Simulation summary

(010) β-Ga₂O₃ hydroxylated to 5.8 bridging and 5.8 terminal OH/nm², Br atom (bonded to Ga of the surface; accepting 3 H bonds from O) of reacted HBr (split into Br (on Ga) and H (on O)), coverage 0.73 per nm²
functional: r2SCAN ΔSCF on r2SCAN+rVV10 geometries
remark: not checked against measurements; other products may be lower
core-level Br 3d5/2 binding-energy shift (relative to Br bonded to H in gaseous HBr): -3.68 eV
initial-state part of the Br 3d5/2 shift (relative to Br bonded to H in gaseous HBr): -1.39 eV
final-state (screening) part of the Br 3d5/2 shift (relative to Br bonded to H in gaseous HBr): -2.29 eV

SiCl₄ on O-precovered (12.3 O/nm²) Ru/Si-terminated CsCl-type RuSi(110), 0.97 nm² cell
functional: optB88-vdW//rev-vdW-DF2
remark: the same calculation in rev-vdW-DF2 missed its lab check on clean surfaces; the surface itself rearranges; the layer rearranges into a lower form than its reference; an adsorbed state may be short-lived; the layer has a lower arrangement that the search missed; the search may have missed a lower arrangement of the layer; may include a further rebuilding of the surface
adsorption energy (negative if bound): -0.61 eV
change in adsorption energy from the clean surface (positive if weaker): -0.11 eV

SiMe3(NHSiMe3) adsorbed on hydroxylated monoclinic HfO2(001), with 7.6 bridging OH per nm², coverage 0.95 per nm², intact
functional: RPBE-D3//r2SCAN+rVV10
remark: not checked against measurements
adsorption energy (negative if bound): -1.01 eV

wurtzite AlN [P63mc], Ca on Al's site next to Zn on Al's site, charge 0, spin 1, about C1 symmetry, nucleus: Al with 4 N at 1.86 to 1.88 Å, 5.32 Å from the atom with the most spin
functional: HSE06
remark: the isotropic part lacks core polarization
principal ²⁷Al hyperfine value (smallest in size): -11.7 MHz
principal ²⁷Al hyperfine value (middle in size): -12.8 MHz
principal ²⁷Al hyperfine value (largest in size): -12.9 MHz